First-principles data

Sc4Ti2Ge3C3 (C2/c) by r2SCAN → plasma frequency 2.26 eV, rms Fermi velocity 2.77 ×10⁵ m/s, resistivity times mean free path 29.8 ×10⁻¹⁶ Ω m², lowest plasma frequency 0.95 eV, highest plasma frequency 2.71 eV, resistivity times mean free path along best axis 21.4 ×10⁻¹⁶ Ω m²